First-principles data

Formula, System, Functional, Remark, Energy of mixing from ZrSnS4 and ZrSnSe4 as such sheets [meV/atom]
SSe3SnZr, ultrathin sheet, RPBE, doubtful: it includes the strain energy of another functional's geometry, -5.843